Cd$_{7}$Se$_{3}$Te$_{4}$ (P1, triclinic), arsenic incorporated on the tellurium sublattice (site 2 of 4), 1/8 substitution by r2SCAN -> substitutional energy 1.58 eV